Computed values

atomic H on acac-precovered Ir(211) (1.6 acac/nm²), 1.82 nm² cell, acac: acetylacetonate by rev-vdW-DF2 (remark: the layer has a lower arrangement that the search missed; the search may have missed a lower arrangement of the layer) -> smallest bond length between H of the adsorbate and Ir of the surface 1.80 angstrom
the gas-phase reaction LaCp2(hmds) → LaCp2 + hmds, hmds: bis(trimethylsilyl)amido by PBE0-D3(BJ) (remark: not checked against measurements) -> ΔS of reaction at T = 298 K and p = 1 bar 237 J/(mol K)
amorphous gallium-zinc oxide (5:1 Ga:Zn), O atom (bonded to 3 Ga; 2.81 Å from the defect) at interstitial H (charge -1; as a hydroxyl; nearest metals Ga at 2.3 Å, Ga at 2.6 Å, Ga at 2.7 Å, Zn at 3.0 Å and Ga at 3.2 Å) by LAK on r2SCAN geometries (remark: such values missed their lab check; a learned potential made the glass; metals trap two of the electrons; includes a lasting rearrangement of the glass) -> C_Q(¹⁷O) 5.64 MHz
MgO [Fm-3m], Ge on Mg's site, net spin 0 μB at charge +2 and 1 μB at charge +1 by HSE (remark: one charge is never the lowest (negative U); from an extrapolated curve; such values missed their lab check) -> E_rel (q = +1, from the q = +2 geometry) 1.88 eV, electron–phonon coupling strength (Huang–Rhys factor) in charge state +1, from the geometry of charge state +2 26
reaction in which aqueous acid, as H3O⁺, hydrolyzes the Zr–N bond of a Zr(OH)3-NH2 cluster mimicking an oxidized zirconium nitride surface, hydrolytic pathway, 1 M etchant, 3 added explicit waters by ωB97M-V/SMD//B3LYP-D4 (remark: this method missed its lab check; includes the metal's uptake of water; the metal may hold too few waters) -> electronic energy of the transition state relative to the separated reactants (Zr-N breaks and H transfer) -147.2 kJ/mol
hexagonal Al1 C1 Ta2 [P6_3/mmc, No. 194], vacancy-mediated Mn diffusion, replacing aluminum, with an aluminum-site vacancy as its partner by r²SCAN (remark: not checked against measurements) -> solute–vacancy binding enthalpy at 0 K (positive when the pair is bound) -0.10 eV
five-coordinate site of α-AlF3(01-12), reaction Al* + NMe3(g) → Al(NMe3)* at a top Al atom (originally bonded to 5 F), in-plane supercell area: 1.92 nm2 by rev-vdW-DF2//r2SCAN+rVV10 (remark: not checked against measurements) -> ΔE_uptake of the ligand -1.60 eV
diamond-cubic germanium, Bi-In pair (Bi_Ge–In_Ge), at the experimental lattice parameters, charge state 0 by r²SCAN (remark: such values missed their lab check; one k-point can split like atoms by about 0.3 eV) -> initial-state chemical shift of the Ge 2p binding energy with respect to the defect-free host, averaged over 3 atoms located 3.1 Å from the center of the defect -0.43 eV, initial-state chemical shift of the Ge 2p binding energy with respect to the defect-free host, averaged over 3 atoms located 3.4 Å from the center of the defect 0.12 eV, initial-state chemical shift of the Ge 2p binding energy with respect to the defect-free host, averaged over 5 atoms located 4.3 Å from the center of the defect 0.06 eV, initial-state chemical shift of the Ge 2p binding energy with respect to the defect-free host, averaged over 3 atoms located 5.0 Å from the center of the defect -0.09 eV